Simulation summary

Sr2Fe2OSe2F2 (I4/mmm), (100) surface, 6.0 Å film by DFT-r2SCAN → magnetic moment 0.9 μB per atom
Rb₂CuCl₂Br₂(0 0 1) slab (Cmce), 7.1 Å thin film by DFT-PBEsol → magnetic moment 0.1 μB per atom